Calculated properties

Th₅Sb₃ in P6₃/mcm was studied in r2SCAN, where its ΔHf equals -0.79 eV atom⁻¹.